Computed values

According to DFT-r2SCAN, Sn₂Pd₃Ni₃ in Pmm2 has a formation energy from the elements of -0.24 eV/atom.
At the PBE+U level, BaV4Ag3O12 in Im-3 shows a formation energy from the elements of -1.90 eV/atom.
When GeSe (Pnma) is measured, the formation enthalpy is -50.3 kJ/mol (298.15 K, fluorine combustion calorimetry). According to TPSS, rock salt germanium selenide has a formation energy from the elements of -0.26 eV/atom.
At the vdW-DF-cx level, NbTaS₅ in Amm2 shows a formation energy from the elements of -0.80 eV/atom.
At the vdW-DF-cx level, SnBiPd₂ in P6̄m2 shows a formation energy from the elements of -0.41 eV/atom.
At the DFT (LDA) level, Nb₂Se₃Te in P3m1 (remark: doubtful: it includes the strain energy of another functional's geometry) shows a formation energy from the elements of -0.77 eV/atom.
At the DFT-PBE level, Fe₂KAs₂ in I4/mmm shows a formation energy from the elements of -0.28 eV/atom.
According to DFT (LDA), SnTi₂CdO₆ in R3 (remark: doubtful: it includes the strain energy of another functional's geometry) has a formation energy from the elements of -2.50 eV/atom.
At the DFT-PBEsol level, double perovskite Pb₂MgTeO₆ in Fm3̄m shows a formation energy from the elements of -1.51 eV/atom.
At the DFT-r2SCAN level, Al₂GaScO₆ in R3 shows a formation energy from the elements of -3.14 eV/atom.
At the PBE+U level, V₂CaGeO₆ in Cc shows a formation energy from the elements of -2.57 eV/atom.
According to DFT-PBEsol, Mg₃Ni₄Si₃ in Pm has a formation energy from the elements of -0.43 eV/atom.